Computed values

Q: What does rev-vdW-DF2 give for the surface reaction CH2CC_ads → CH2_ads + C2_ads at the Si/Ti-terminated (0001) surface of Ti5Si3 (remark: this method missed its lab check; the program warned about an electronic state)?
A: The activation energy from the adsorbed reactant is 1.02 eV.

Q: What does G0W0@ωB97X-D3(BJ)//ωB97X-D3(BJ) give for gaseous GaMe3(py) (name: trimethyl(pyridine)gallium) (remark: not checked against measurements)?
A: The binding energy of occupied level 14, counted from the highest, with levels of like energy grouped is 18.6 eV, the binding energy of occupied level 15, counted from the highest, with levels of like energy grouped is 20.7 eV, the binding energy of occupied level 16, counted from the highest, with levels of like energy grouped is 21.2 eV, the binding energy of occupied level 17, counted from the highest, with levels of like energy grouped is 21.3 eV, the binding energy of occupied level 18, counted from the highest, with levels of like energy grouped is 21.5 eV and the binding energy of occupied level 19, counted from the highest, with levels of like energy grouped is 23.9 eV.

Q: What does DFT-HSE06 give for the Be_Ga–C_O center in β-Ga2O3 (C2/m) (lowest-energy configuration for each charge state) (remark: not checked against measurements)?
A: The charge-state +1 relaxation volume, Fermi level pinned to the valence band edge is 4.1 Å³, the Ω_rel for q = +1 with E_F at the conduction-band minimum is 11.5 Å³, the slope of defect formation energy vs. (001) biaxial tensile strain, charge state +1, Fermi level at VBM is -31 meV/% and the linear coefficient of E_f(ε) for uniaxial stress in the [100] direction, ε > 0 in tension, charge state +1, ε_F at the VBM is -8 meV/%.

Q: What does HSE06-D3(BJ)//r2SCAN+rVV10 give for the etch step (*Si)2SiF2 + Br2(g) → (*Si)SiBrF2 + *SiBr (Br2 breaking the Si-Si back bond; once the site has reacted with 1 F2) on Si(111):F (1 F per top Si) (1.15 nm² slab model) (remark: r2SCAN+rVV10 missed its lab check on barriers; a lower path may exist; an adsorbed atom starts beneath the surface)?
A: The activation energy from the adsorbed state is 0.88 eV, the E(TS) − E(separated reactants) is 0.63 eV and the overall activation energy (maximum energy increase from any state to any subsequent state) is 0.88 eV.

Q: What does DD-PBE0 on HSE06 geometries give for Si on C's site next to interstitial F in 4H-SiC (P63mc) (4H polytype, charge 0, spin 1/2, on the hexagonal site of C, about Cs symmetry) (remark: this charge is never the stable one)?
A: The net unpaired spin on all carbon atoms combined is 0.30 electrons, the net unpaired spin on all fluorine atoms combined is 0.07 electrons and the net unpaired spin on all silicon atoms combined is 0.62 electrons.

Task: estimate the DFT-HSE06 result for W_Al in MgAl2O4 spinel (Fd-3m).
Answer: FWHM at 300 K of the luminescence from hole capture by a centre of charge 0 0.76 eV

Q: What does r2SCAN+rVV10//rev-vdW-DF2 give for CH2 on Mo(110) with 2.7 preadsorbed CH2CHCH2 per nm² (lateral cell area: 1.12 nm²) (remark: the same calculation in rev-vdW-DF2 missed its lab check on clean surfaces)?
A: The formation energy relative to CH4(g) and H2(g) is 0.15 eV and the coverage-induced change in adsorption energy from the clean surface (positive if weaker) is -0.05 eV.

Task: estimate the result of a mean-field microkinetic model on optB88-vdW//rev-vdW-DF2 (worse than guessing on published processes) for Ru-on-Ru(10-11) thermal ALD with a Ru(C6H6)(η⁴-1,3-C6H8) half-cycle followed by the NH3 half-cycle (doses: 10 Pa for 2 s then 100 Pa for 10 s, with 5 s purges, chd: 1,3-cyclohexadiene) (remark: this model missed its lab check; the model has no sink for the precursor's carbon, so any that stays limits growth; self-limited growth).
Answer: net Ru deposition per ALD cycle at 400 °C 0.87 atoms/nm²

Task: estimate the DFT-HSE06 result for the N_O–Zn_In center in bixbyite In2O3 (charge -1, spin 1/2, on the In site with 6 O at a mean 2.19 Å, about C1 symmetry, nucleus: In with 1 N at 2.16 Å and 5 O at 2.18 to 2.24 Å, 2.16 Å from the atom with the most spin) (remark: the sign means little, as η is near 1).
Answer: quadrupolar coupling constant C_Q of ¹¹⁵In -181 MHz and EFG asymmetry (V_xx − V_yy)/V_zz 0.97

Q: What does ωB97M-V/SMD//B3LYP-D4 give for Ga–As bond cleavage in GaCl2(H2O)-AsH2 (a cluster model of GaAs) by OH⁻ in aqueous solution (3 additional explicit water molecules, 1 M etchant, hydrolysis) (remark: this method missed its lab check; the metal has fewer neighbors than in many solids, so may react far more easily than its film; the metal may hold too few waters; ωB97M-V's barriers on metals are below measured ones)?
A: The gas-phase electronic energy component of the Gibbs free energy of activation at 25 °C is 110.8 kJ mol⁻¹, the continuum solvation correction ΔΔG_solv to the free-energy barrier at 25 °C is -3.6 kJ mol⁻¹, the contribution of the zero-point energy change to the free energy of activation at 25 °C is -3.6 kJ mol⁻¹, the thermal enthalpy part of the Gibbs energy barrier at 25 °C is -3.1 kJ mol⁻¹ and the −TΔS‡ at 25 °C is 5.8 kJ mol⁻¹.

Task: estimate the PBEsol on r2SCAN geometries result for interstitial Ir in amorphous Y2O3 (charge state 0, averaged over cells) (remark: not checked against measurements; a learned potential made the glass).
Answer: ΔE‡ for 10 Å migration from the lowest-energy site 2.89 eV

Q: What does DFT-r2SCAN give for W at the coincidence interface of Cu(111) with N-terminated TiN(111) (one solute atom per 0.66 nm², matched at 4:3 surface cells, rotated by 30°, TiN strained by -2.4% and -2.4%) (remark: not checked against measurements; an idealized interface, with no sites tried inside the TiN; the two sides sheared, so it depends on the coverage)?
A: The surface segregation energy, substitutional solute in bulk Cu to the Cu fracture surface, negative if bound is 0.04 eV.

Task: estimate the DFT-HSE06 result for the S_O–Sn_Hf center in m-HfO2 (charge +1, spin 1/2, on the O site with 3 Hf at a mean 2.08 Å, about C1 symmetry, nucleus: Hf with 6 O at 2.06 to 2.18 Å and 1 S at 2.48 Å, 2.48 Å from the atom with the most spin) (remark: this charge is never the stable one; the isotropic part lacks core polarization).
Answer: isotropic component of the ¹⁷⁷Hf hyperfine tensor -10.3 MHz and ¹⁷⁷Hf anisotropic hyperfine parameter b (A∥ = a + 2b) -0.63 MHz

Q: What does transition-state theory with Eckart tunneling on r2SCAN-D4//ωB97X-D3(BJ) (ωB97X-V for some structures) give for the gas-phase silylation Ni(tmeda)Cl2 + SiHCl3 → Ni(SiCl3)(tmeda)Cl + HCl (tmeda: tetramethylethylenediamine) (remark: not checked against measurements)?
A: The common logarithm of the high-pressure limiting rate coefficient in cm³ molecule⁻¹ s⁻¹ at 100 °C is -29.8, the common logarithm of the high-pressure limiting rate coefficient in cm³ molecule⁻¹ s⁻¹ at 200 °C is -26.8, the common logarithm of the high-pressure limiting rate coefficient in cm³ molecule⁻¹ s⁻¹ at 300 °C is -24.8 and the common logarithm of the high-pressure limiting rate coefficient in cm³ molecule⁻¹ s⁻¹ at 400 °C is -23.4.

Task: estimate the DLPNO-CCSD(T)/CBS//B3LYP-D4 plus ωB97M-V/SMD solvation result for Si–O bond hydrolysis of Si(OH)3-OH in water (+2 explicit H2O, pure H2O, associative) (remark: this method missed its lab check).
Answer: overall free-energy barrier ΔG‡ (25 °C, largest climb from the reactants or any earlier minimum) 107.2 kJ mol⁻¹ and per-bond log10 TST rate (rate in s⁻¹) in water alone at T = 25 °C -6.0

Q: What does PBEsol on HSE06 geometries give for the Ge_La–Si_La center in A-La2O3 (charge -1, spin 1/2, about C1 symmetry, nucleus: La with 7 O at 2.36 to 2.80 Å, 3.41 Å from the atom with the most spin) (remark: this charge is never the stable one)?
A: The spin density integrated over the atom's Voronoi cell is 0.036 electrons.